Calculated properties

Q: What does one-shot HSE06 on r2SCAN+rVV10 orbitals and geometries give for a free-standing (110) film of 5 cation layers cut from cubic (Fm-3m) ZrO2 (bare, held to its symmetry) (remark: not checked against measurements)?
A: The energy of the parent bulk crystal relative to the bulk monoclinic (P21/c) phase is 174.4 meV per cation.

Q: What does HSE06 on r2SCAN+rVV10 geometries give for a free-standing (100) film of 4 cation layers cut from antipolar orthorhombic (Pbca) HfO2 (indexed on a 10.0 × 5.2 × 5.0 Å cell, bare) (remark: not checked against measurements)?
A: The energy of the parent bulk crystal relative to the bulk monoclinic (P21/c) phase is 57.8 meV per cation.

Q: What does PBEsol on r2SCAN+rVV10 geometries give for an unsupported 8-cation-layer (011) slab cleaved from ferroelectric o-Hf0.5Zr0.5O2 (Pca21) (c-axis bulk polarization, alternating hafnium and zirconium planes, uncovered surfaces, face polarity assigned as cut) (remark: not checked against measurements)?
A: The energy of the parent bulk crystal relative to the bulk monoclinic (P21/c) phase is 55.2 meV per cation.